Simulation summary

transition-state theory on r2SCAN+rVV10 with PBEsol's prefactor run on Mn monomer at a close-packed step on Ta(110) (remark: this method missed its lab check on barriers; functionals disagree on its spin; the slab's magnetism may be an artefact; the prefactor is assumed, and may be tenfold off) finished: exchange rate per path for step descent at 25 °C = 0.033 s⁻¹, exchange rate per path for step descent at 100 °C = 20 s⁻¹, exchange rate per path for step descent at 250 °C = 30000 s⁻¹, exchange rate per path for step descent at 400 °C = 1.8e+06 s⁻¹
r2SCAN on HSE06 geometries run on monoclinic zirconium dioxide, defect pair of a substitutional strontium impurity at the zirconium site and a substitutional niobium impurity at the zirconium site, charge 0, spin 1/2, about C1 symmetry, nucleus: Nb with 7 O at 1.83 to 2.30 Å, part of the defect, 3.92 Å from the atom with the most spin (remark: transition-metal guests' couplings missed their lab check; this charge is never the stable one; in a test radical the isotropic part was over 25% off the all-electron value) finished: isotropic hyperfine parameter a(⁹³Nb) = -0.37 MHz, dipolar ⁹³Nb hyperfine coupling T (A∥ = A_iso + 2T) = 0.22 MHz
LAK on r2SCAN geometries run on amorphous Ga2O3, O atom (bonded to 3 Ga at 1.84 to 1.96 Å) (the higher in coupling of 2 such), defect-free, quenched sample 6 (remark: such values missed their lab check; a learned potential made the glass) finished: ¹⁷O quadrupolar coupling constant C_Q = 5.62 MHz
DD-PBE0 on HSE06 geometries run on zinc blende gallium(III) arsenide (F-43m), defect pair of a substitutional tellurium impurity at the arsenic site and a substitutional oxygen impurity at the arsenic site, charge +1, spin 1/2, about C1 symmetry, nucleus: Ga with 4 As at 2.45 Å, 4.05 Å from the atom with the most spin, the lower in isotropic coupling's size of 2 such (remark: this charge is never the stable one; the isotropic part lacks core polarization) finished: Fermi contact term for ⁶⁹Ga = 118 MHz, Ga-69 dipolar hyperfine constant A_dip (A∥ = A_iso + 2A_dip) = 4.96 MHz
DFT (r2SCAN) run on amorphous In-Ga-Zn-O (In:Ga:Zn = 1:3:6), O atom (bonded to 1 In, 1 Ga and 2 Zn; 3.14 Å from the defect) at an O vacancy (charge 0; the missing O was bonded to 3 In and 1 Zn; nearest metals In at 2.0 Å, Zn at 2.4 Å, In at 2.5 Å, In at 2.5 Å and In at 3.0 Å) (remark: such values missed their lab check; a learned potential made the glass; it may ionize in a larger cell) finished: ¹⁷O quadrupolar coupling constant C_Q = 2.05 MHz, electric field gradient asymmetry parameter = 0.07
hybrid DFT (HSE06) run on rutile TiO2 (P42/mnm), vanadium (V, which isn't a vacancy) on Ti's site, charge -1, spin 1, about D2h symmetry, nucleus: V with 6 O at 2.00 to 2.01 Å, part of the defect and with the most spin (remark: transition-metal guests' couplings missed their lab check; the orbital term is left out, and may be large) finished: A_iso(⁵¹V) = -122 MHz, ⁵¹V anisotropic hyperfine coupling constant b (A_∥ = A_iso + 2b) = 30.8 MHz
harmonic transition-state theory on optB88-vdW//rev-vdW-DF2 run on cyclo[CH(SiH2)CHCHCHCH](a) → Cp(a) + SiH2(a) step on a CoSi2(110) slab with mixed Co–Si termination (remark: the same calculation in rev-vdW-DF2 missed its lab check on barriers) finished: log10 of the forward rate coefficient in s⁻¹ at 200 °C = 5.9, log10 of the forward rate coefficient in s⁻¹ at 300 °C = 7.3, log10 of the forward rate coefficient in s⁻¹ at 400 °C = 8.2, log10 k_b (s⁻¹ per site, unit coverages) at 300 °C = 8.8
DFT (r2SCAN) run on Si dangling bond (backed by three C) with added NH2 near the interface of SiO2 on the polar faces of 4H-SiC (model 3), 0.7 Å into the 4H-SiC from its (0001) silicon-face interface with SiO2 (interface 1) (remark: one site in one model; shallow levels aren't counted; a lower structure may be missing; its depth differs with its charge) finished: equilibrium defect charge for any Fermi-level position in the band gap of 4H-SiC = 0.00 e
G0W0@ωB97X-D3(BJ)//ωB97X-D3(BJ) run on gaseous SF3, name: sulfur trifluoride (remark: not checked against measurements) finished: binding energy of occupied level 7 counted down from the HOMO, degenerate levels counted once = 16.4 eV, binding energy of occupied level 8 counted down from the HOMO, degenerate levels counted once = 17.6 eV, binding energy of occupied level 9 counted down from the HOMO, degenerate levels counted once = 18.2 eV, binding energy of occupied level 10 counted down from the HOMO, degenerate levels counted once = 19.0 eV, binding energy of occupied level 11 counted down from the HOMO, degenerate levels counted once = 19.5 eV, binding energy of occupied level 12 counted down from the HOMO, degenerate levels counted once = 19.9 eV
HSE06-D3(BJ)//r2SCAN+rVV10 run on fluorinated (111) facet of bixbyite In2O3 carrying 3.4 F per square nanometre, reaction InI3* → In vacancy + InI3(g) at a top In atom (originally bonded to 3 O and 3 F), 1.78 nm^2 surface supercell (remark: not checked against measurements; a state may be metastable) finished: etch product desorption energy = 5.34 eV
r2SCAN+rVV10 on rescaled rev-vdW-DF2 geometries run on Nb in place of one Co atom 2.1 Å below the Al/Co-terminated CoAl(110) surface (remark: the same calculation in rev-vdW-DF2 missed its lab check on pure metals; the slab may have a lower magnetic state; run without spin, though it may be magnetic) finished: formation energy of substitutional Nb on the Co site, referenced to solid Nb and ferromagnetic solid Co = 1.32 eV, segregation energy relative to the equivalent site 4.1 Å below the surface (negative if this site is favored) = -1.72 eV
transition-state theory on r2SCAN+rVV10 run on Al2SiO5 (amorphous), reaction Al-O + NH3 → Al-NH2 + H-O of one molecule with one Al-O bond, one representative bond of length 1.8 Å between the attacked Al (bound to 4 O) and the departing O (bound to 1 Si and 2 Al, at 92° and 138° to the bond) (remark: not checked against measurements; a learned potential made the glass; other bonds change too; may be several orders of magnitude too high; the search is unsure in glasses with a metal; rough, as the saddle's unstable mode wasn't resolved; no tunnelling or back reaction) finished: log10(k/s⁻¹) at 25 °C, with the molecule already next to the bond = -34.1, base-10 logarithm of the per-bond reaction rate in s⁻¹ under equilibrium with the gas phase (p = 1 bar, T = 25 °C) = -41.8
ωB97X-D3(BJ) run on transition state of the gas-phase ligand exchange Cu(hfac)(cod) + BH3 → CuH(cod) + BH2OC(CF3)(CHC(CF3)(O)), singlet path, step 2 of 2; cod: 1,5-cyclooctadiene, hfac: hexafluoroacetylacetonate finished: imag. freq. (abs. value) = 104 1/cm, sum of Hirshfeld atomic charges Σq over the fragment from reactant 1 = 0.22 e
rev-vdW-DF2 run on alpha-cristobalite SiO2 (101) surface carrying 4.9 × 10¹⁴ single silanols/cm², band of the rock of CH3 bonded to Ga (the lower in wavenumber of 2 such; 2 modes per cell) at the reacting site after the step Hf-O-H* + GaMe3 → Hf-O-GaMe2* + CH4 (earlier: HfCl4 binds at O-H and loses Cl as HCl, then H2O replaces the grafted group's Cl with OH, releasing HCl (three times)), supercell cross-section 1.6 nm² (remark: not checked against measurements; the product may have lower forms) finished: IR band intensity per simulation cell (electric field along the surface normal) = 6.7 km/mol
hybrid DFT (HSE06) run on germanium-I, interstitial manganese atom, at the measured lattice, charge +1, spin 2, about C3v symmetry, nucleus: Ge with 4 Ge at 2.45 to 2.51 Å and 1 Mn at 2.86 Å, 2.86 Å from the atom with the most spin, mean of 3 alike finished: Voronoi spin population of the atom = 0.013 electrons, N_s↑ − N_s↓ in the atom's PAW sphere = 0.003 electrons, atomic p spin population ρ_p (PAW sphere) = 0.007 electrons
r2SCAN+rVV10 run on amorphous carbon hydrogenated to 36 at.% H (model composition C96H54), reaction C-C + HBr → C-Br + H-C of one molecule with one C-C bond, pre-reaction complex at a typical C–C site, d = 1.58 Å, attacked C coordinated by 2 H and 2 C, leaving C by 1 H and 3 C making 101°, 106° and 113° with the bond (remark: the glass is a bond-switching model) finished: interatomic distance between the attacked and leaving carbon atoms = 1.58 Å, distance of the molecule's bromine atom from the attacked carbon atom = 3.38 Å, r(Br_mol···H_transferred) = 1.44 Å, C(leaving)–H(transferred) distance = 3.70 Å
LAK on r2SCAN geometries run on a-InZnO (In:Zn = 5:1), H atom (neighbours In at 1.78 Å (which has 4 O), In at 2.20 Å (4 O); nearest O at 2.59 and 2.85 Å) at an O vacancy holding one H (charge +1; as H on metal; the missing O was bonded to 3 In; nearest metals In at 2.1 Å, In at 2.3 Å, In at 2.4 Å, Zn at 3.1 Å and In at 3.8 Å) (remark: such values missed their lab check, which had only other elements; a learned potential made the glass) finished: nuclear quadrupole coupling constant C_Q of ²H = 0.061 MHz, electric field gradient asymmetry parameter = 0.18
DFT (r2SCAN) run on polar Pca2₁ phase of ZrO2 with 6.25 cat.% Mg and compensating vacancies on 3.12% of O sites, biaxially strained (0%) (111) film, single Zr30Mg2O62 SQS, coherent polarization reversal, O-crossing path through Pbcm (cation planes traversed) (remark: the same calculation in r2SCAN+rVV10 missed its lab check; real films switch at far lower fields) finished: forward intrinsic coercive field (maximum-slope estimate from the switching path) = 17.8 MV/cm, intrinsic E_c from the steepest slope of the path (backward) = 15.3 MV/cm
r2SCAN-D4//ωB97X-D3(BJ) run on gas-phase reaction MoH2Cp2 + Si(NH2)4 → MoH2(NH2)Cp + Si(NH2)3(cyclo[CHCHCHCHCH]), second reactant: a molecular model of an amino group; surface modeled: silicon nitride (remark: not checked against measurements) finished: heat of reaction ΔH at 298 K = 250.8 kJ/mol
PBEsol on rescaled r2SCAN geometries run on hexagonal rhenium (P6_3/mmc), unsupported (10-10) film with a thickness of 3.11 nm, made, 26 atomic layers thick, outermost Re layer on each side 0.80 Å from the subsurface layer before relaxation finished: Fermi-level DOS per atom = 0.800 states/(eV atom)
ωB97M-V with measured sublimation enthalpies and rev-vdW-DF2's formation energy of the solid run on reaction Ti(CH3)2Cp2(g) + 12 H2(g) + 2 SiH4(g) → TiSi2(s) + 12 CH4(g) (remark: this method missed its lab check) finished: reaction enthalpy at 298 K = -12.86 eV
optB88-vdW//rev-vdW-DF2 run on HCOOH(ads) → HCO(ads) + OH(ads) on Ru(10-15) at an acac precoverage of 1.8 nm⁻², 1.69 nm² cell, acac: acetylacetonate (remark: not checked against measurements) finished: reaction energy E_rxn, non-interacting separate adsorbates = -0.96 eV
RPBE at r2SCAN's lattice run on cubic yttria, defect pair of a substitutional nitrogen impurity at the oxygen site and a substitutional hafnium impurity at the yttrium site, charge -1, C1 symmetry, local vibrational mode: the only one, mainly a stretch of Hf-N (remark: its lab check passed, but had no case like this) finished: harmonic frequency ω = 713 1/cm
optB88-vdW on rev-vdW-DF2 geometries run on Si(111) with every atop Si site capped by one H atom, ordered monolayer of the alkene C13H27N (Si-H* + R-CH=CH2 → Si-CH2CH2R*, R = 11-aminoundecyl), coverage 3.13 molecules nm⁻², 2 per surface cell (remark: this kind of calculation missed its lab check; such changes were mostly too negative) finished: Φ_coated − Φ_uncoated (step in E_vac at zero band bending) = -1.38 eV